| Formula | Symmetry | Case | Method | Result | measured |
|---|---|---|---|---|---|
| BaPtSi₃ | I4mm, No. 107 | - | LDA | electronic density of states near the Fermi level (within about 0.4 eV) 0.329 states/eV per atom | - |
| stishovite (silica) | - | (110) facet, 14.8 Å thick layer | PBE | E_vac − E_CBM 3.97 eV | SiO2 (amorphous): electron affinity = 0.9 eV (298 K) |
| LaLuAl₂O₆ | I4̄2m, No. 121 | - | PBE | reciprocal of the direction-averaged inverse hole effective mass 1.113 m₀; Hill-averaged shear modulus G_H 116.8 GPa; modulus of elasticity (Hill average) 291.4 GPa; Γ-point frequency of the computational cell's topmost phonon branch 738.3 cm⁻¹; Poisson's ratio ν_H in the Hill approximation 0.248; longitudinal wave velocity of the polycrystalline aggregate 6.944 km s⁻¹ | - |
| (010) Be₃Zn₃S₄Se₂ surface | Cm, No. 8 | 5.6 Å thick layer | PBE | ionization energy 6.20 eV | - |